First-principles data

Within r2SCAN, an O vacancy with added N near the interface of SiO2 on Si3N4 (a-Si3N4 side of interface 1, d = 0.2 Å) (remark: one site in one model; one charge is only metastable; the same calculation in HSE06 missed its lab check) is found to have a thermodynamic transition level ε(+1/0) relative to the valence band maximum of amorphous Si3N4 of -1.17 eV.